DFT results

| Crystal | Space group | Method | Result |
|---|---|---|---|
| CuTi16S32 | R3m | r2SCAN | avg. Bader vol. (Cu) 13.2 Å^3; avg. Bader vol. (Ti) 8.8 Å^3; avg. Bader vol. (S) 25.0 Å^3 |
| Mg5MnRh6 | Cmmm | r2SCAN | avg. Bader vol. (Mg) 5.1 Å^3; avg. Bader vol. (Mn) 11.0 Å^3; avg. Bader vol. (Rh) 23.0 Å^3 |
| SrLaMgIn | P4mm | r2SCAN | avg. Bader vol. (Sr) 23.4 Å^3; avg. Bader vol. (La) 29.8 Å^3; avg. Bader vol. (Mg) 36.4 Å^3; avg. Bader vol. (In) 43.2 Å^3 |
| Y6InAs2Se3 | C2/m | r2SCAN+rVV10 | avg. Bader vol. (Y) 16.2 Å^3; avg. Bader vol. (In) 38.0 Å^3; avg. Bader vol. (As) 33.4 Å^3; avg. Bader vol. (Se) 32.7 Å^3 |
| SrAg3Au9 | C2/m | r2SCAN | avg. Bader vol. (Sr) 18.2 Å^3; avg. Bader vol. (Ag) 15.9 Å^3; avg. Bader vol. (Au) 20.6 Å^3 |
| Zr2Pt5Si3 | Cmc2_1 | r2SCAN | avg. Bader vol. (Zr) 13.0 Å^3; avg. Bader vol. (Pt) 20.4 Å^3; avg. Bader vol. (Si) 10.4 Å^3 |
| Hf5ZrN4 | C2/m | r2SCAN | avg. Bader vol. (Hf) 16.1 Å^3; avg. Bader vol. (Zr) 11.3 Å^3; avg. Bader vol. (N) 12.0 Å^3 |
| LuCu3S3 | R-3 | r2SCAN | avg. Bader vol. (Lu) 13.3 Å^3; avg. Bader vol. (Cu) 12.6 Å^3; avg. Bader vol. (S) 22.6 Å^3 |
| Fe2CoNi3 | Cmmm | r2SCAN | avg. Bader vol. (Fe) 10.5 Å^3; avg. Bader vol. (Co) 10.8 Å^3; avg. Bader vol. (Ni) 11.4 Å^3 |
| Bi2FeGaO6 | P1 | r2SCAN+U | avg. Bader vol. (Bi) 19.0 Å^3; avg. Bader vol. (Fe) 8.5 Å^3; avg. Bader vol. (Ga) 8.0 Å^3; avg. Bader vol. (O) 13.2 Å^3 |
| Hf7Bi | I4/mmm | r2SCAN | avg. Bader vol. (Hf) 21.4 Å^3; avg. Bader vol. (Bi) 31.3 Å^3 |
| ThPaNi2As2 | P-3m1 | r2SCAN | avg. Bader vol. (Th) 22.7 Å^3; avg. Bader vol. (Pa) 20.3 Å^3; avg. Bader vol. (Ni) 14.7 Å^3; avg. Bader vol. (As) 20.4 Å^3 |
| BaCuGa2Si | Imm2 | r2SCAN | avg. Bader vol. (Ba) 24.6 Å^3; avg. Bader vol. (Cu) 17.0 Å^3; avg. Bader vol. (Ga) 19.3 Å^3; avg. Bader vol. (Si) 22.2 Å^3 |
| CrHfVO6 | P42nm | r2SCAN+U | avg. Bader vol. (Cr) 7.7 Å^3; avg. Bader vol. (Hf) 9.9 Å^3; avg. Bader vol. (V) 6.2 Å^3; avg. Bader vol. (O) 12.0 Å^3 |
| AuGa5 | C2/m | r2SCAN | avg. Bader vol. (Au) 22.3 Å^3; avg. Bader vol. (Ga) 17.4 Å^3 |
| BaPdGe2 | Pmmn | r2SCAN | avg. Bader vol. (Ba) 28.6 Å^3; avg. Bader vol. (Pd) 22.6 Å^3; avg. Bader vol. (Ge) 22.9 Å^3 |